Calculations on Ge2SnZrO6 [Fm-3m] with PBEsol (remark: doubtful) yield a reciprocal of the direction-averaged inverse hole effective mass of 1.536 m₀.
With SevenNet-l3i5 (machine-learned potential), we obtain for PbMg3Se2Te2 [Pm] a min. optical phonon freq. at Γ (imag. as negative) of 15.25 cm^-1.